Computed values

r2SCAN+rVV10 gives TiO2:B,Ta (α-PbO2 type, 1 B_Ti + 1 Ta_Ti per 16 f.u.) (most favorable arrangement found, P1 symmetry, no external stress) (remark: not checked against measurements; the α-PbO2-type cell's phonons weren't tested) a mean bond length of Ti of 1.936 Å, an effective coordination number of Ti of 5.4, a mean bond length of Ta of 1.976 Å, an effective coordination number of Ta of 5.8, a mean bond length of B of 1.388 Å and an effective coordination number of B of 3. r2SCAN+rVV10 predicts that rutile-phase TiO2 containing 1 In in place of Ti and 1 F in place of O per 16 formula units (most stable of the configurations tested, unstressed, monoclinic Cm) (remark: not checked against measurements) has a mean bond length of Ti of 1.952 Å, a shortest bond of Ti of 1.796 Å, an effective coordination number of Ti of 5.9, a largest displacement of Ti from its ideal site of 0.21 Å, a mean bond length of In of 2.099 Å and a shortest bond of In of 2.071 Å.